Computed values

crystal & system & theory & remark & result \\
\hline
atomic Cl adsorbed on InP(100)-(2×2), ending in P dimers with one H each & coverage 0.72 per nm² & HSE06-D3//r2SCAN+rVV10 & not checked against measurements; the program warned about an electronic state; a self-trapped state could be lower; the gap nearly closes, so it's sensitive to the cell and method & adsorption energy (negative if bound) -2.06 eV; adsorption energy (against half a free Cl2 molecule) -0.75 eV \\
the gas-phase dissociative ionization e⁻ + CH2F → CH2⁺ + F + 2 e⁻ & - & ωB97M-V//ωB97X-D3(BJ) & not checked against measurements & thermochemical threshold energy at 0 K 15.44 eV \\
Ti(CH3)Cl3* + AlCl2* -> Ti(CH3)Cl2* + AlCl3* on γ-TiAl(110) with Al termination & - & harmonic transition-state theory on optB88-vdW//rev-vdW-DF2 & the same calculation in rev-vdW-DF2 missed its lab check on barriers & log10 of the forward rate constant in s⁻¹ (200 °C, per site at unit coverages) 8.6; log10 of the forward rate constant in s⁻¹ (300 °C, per site at unit coverages) 9.3; log10 of the forward rate constant in s⁻¹ (400 °C, per site at unit coverages) 9.7; log10 of the backward rate constant in s⁻¹ (300 °C, per site at unit coverages) 11.6 \\
4H-SiC:P (P63mc, [P] = 1.0×10²¹ cm⁻³, 2.08% of Si sites) & periodic array of neutral dopants, site beside 4 C (quasi-cubic), at the undoped r2SCAN lattice, site symmetry 3m, no spin-orbit coupling & TASK on r2SCAN geometries & the same calculation in HSE06 missed its lab check; another form is close in energy, and other methods may prefer it & theoretical change in the band gap (undoped host with as many electrons in jellium) -0.026 eV; optical effective mass (undoped host with as many electrons in jellium) 0.417 m_e; unscreened plasma energy (undoped host with as many electrons in jellium) 1.83 eV \\
the reaction CHCCHO* → CHCCH* + O* on Cu(111) & - & harmonic transition-state theory on optB88-vdW//rev-vdW-DF2 & the same calculation in rev-vdW-DF2 missed its lab check on barriers & log10 of the forward rate constant in s⁻¹ (200 °C) -4.2; log10 of the forward rate constant in s⁻¹ (300 °C) -1.2; log10 of the forward rate constant in s⁻¹ (400 °C) 1.0; log10 of the backward rate constant in s⁻¹ (300 °C, per site at unit coverages) 5.2; log10 of the reaction probability per collision from the gas (300 °C) -5.2 \\
gas-phase dissociation CHCl=CHCl⁻ (much stretched) → CHCl⁻ + CHCl & parent molecule: (Z)-1,2-dichloroethylene & ωB97M-V//ωB97X-D3(BJ) & not checked against measurements; a ground state's spin is unsure & dissociation energy at 0 K 5.36 eV \\
an isolated pair of neutral Be and Br atoms & lowest electronic state found, relative to the separate atoms & scalar-relativistic MP2 & not checked against measurements & interaction energy (1.4 Å apart) 1.933 eV; interaction energy (1.5 Å apart) -0.560 eV; interaction energy (1.6 Å apart) -2.110 eV \\
Ge–H bond oxidation in GeH(GeH3)2-H (germanium cluster model) by aqueous H2O2 & 3 further explicit waters, etchant at 1 mol/L, one-step oxidation & DLPNO-CCSD(T)/CBS//B3LYP-D4 plus ωB97M-V/SMD solvation & this method missed its lab check & Gibbs energy of the reactant complex relative to the separated reactants (25 °C) 31.6 kJ/mol; Gibbs energy of the transition state relative to the separated reactants (Ge-O forms, H-O forms, Ge-H breaks, O-O breaks and 4 H transfers, 25 °C) 132.1 kJ/mol; Gibbs energy of the product complex relative to the separated reactants (25 °C) -339.8 kJ/mol \\
bare Ru(10-10) slab & MoO2Cl2 adsorbed, 0.92 nm² cell & optB88-vdW//r2SCAN+rVV10 & not checked against measurements; its electronic state is in doubt; r2SCAN+rVV10's magnetism here may be an artefact & molecular adsorption energy (negative if bound) -4.32 eV \\
reaction Rh(acac)3* → Rh(CH3C(O)CHC(CH2)O)(acac)2* + H* on Rh(111) precovered with 10.2 Si per nm² & 1.57 nm² cell, acac: acetylacetonate & optB88-vdW//rev-vdW-DF2 & the same calculation in rev-vdW-DF2 missed its lab check on clean surfaces' barriers; the barrier may be too high, as the path starts above the reactants' lowest state; the surface itself rearranges & activation barrier from the adsorbed reactant 1.11 eV; energy of the transition state relative to the gas-phase reactant -1.03 eV; energy of the transition state less that on the clean surface, both relative to the gas 0.99 eV \\
amorphous SiO2 with 4.1 OH/nm² & reaction [C4H10O2Si]H* + Ru(EtCp)2 → [C4H10O2Si]Ru(EtCp)* + EtCpH (Ru(EtCp)2 = bis(ethylcyclopentadienyl)ruthenium) at a full inhibitor layer of butyltrihydroxysilane (bound by Si(nBu)(OH)3 + H* → SiC4H11O2* + H2O; 2.8 per nm²), less one molecule per cell,, 1.45 nm² cell & ωB97M-V//r2SCAN+rVV10 & not checked against measurements; one patch of a glass that a learned potential made; the slab has a lower form & reaction energy (from the separated reactants to the adsorbed products) 0.27 eV \\
Si dangling bond (three O back bonds) near the SiO2/Si(001) interface (model 2) & 2.6 Å into the amorphous SiO2 from interface 1, total charge 0, reaction: Si• + H2 → Si-H + H & HSE & one path at one site in one model; the products have a lower arrangement; this method missed its lab check & reverse barrier 0.26 eV \\